{"formula": "Cs2CoPu3O12", "sg": "R-3m", "xc": "DFT (r2SCAN)", "first-neighbor distance r(Pu–O) [angstrom]": 1.87, "first-neighbor distance r(Co–O) [angstrom]": 2.01, "first-neighbor distance r(Cs–O) [angstrom]": 3.24}
{"formula": "Sc4Ta2Ge3C3", "sg": "C2/c", "xc": "DFT (r2SCAN)", "first-neighbor distance r(Ta–C) [angstrom]": 2.13, "first-neighbor distance r(Sc–C) [angstrom]": 2.31, "distance between nearest germanium atoms [angstrom]": 2.77}